First-principles data

When F on O's site in C16H6O8Pb2 [C2/m] (site 8j at 0.2 0.19 0.79) is calculated with r²SCAN+rVV10 with HSE06 band edges, the no. of unpaired e⁻ (charge +1) is 0.00, the no. of unpaired e⁻ (charge 0) is 1 and the no. of unpaired e⁻ (charge -1) is 0.00.
When the complex formed by a sulfur dopant on an oxygen site and a scandium dopant on a hafnium site in monoclinic HfO2 is calculated with PBE0 (remark: the host may rearrange around S_O–Sc_Hf(+7); S_O–Sc_Hf(+7) may not be converged; S_O–Sc_Hf(+5) may not be converged; a level of S_O–Sc_Hf may be missing), the (7+/5+) thermodynamic transition level above the valence band edge is 0.95 eV.